At the r²SCAN on HSE06 geometries level, Ti on Hf's site next to interstitial H in HfZrO4 in Pc (polar orthorhombic phase, Hf and Zr in alternate (001) planes, charge -3, spin 1, about C1 symmetry, nucleus: Zr with 7 O at 2.07 to 2.34 Å, 3.4 Å from the atom with the most spin) shows a local spin population from Voronoi analysis of 0.030 electrons.

According to harmonic transition-state theory on rev-vdW-DF2, the RhCl(CO)2* → RhCl(CO)* + CO* reaction on Si-precovered (12.6 Si/nm²), Si-terminated RhSi(011) of MnP type with axes b < a < c (1.58 nm² cell) (remark: this method missed its lab check on clean surfaces' barriers; the search may have missed a lower arrangement of the layer; only an estimate, as no saddle converged; may be too fast, as any rise to the separated fragments isn't counted) has a log10 of the reactive sticking probability at 300 °C of 0.0.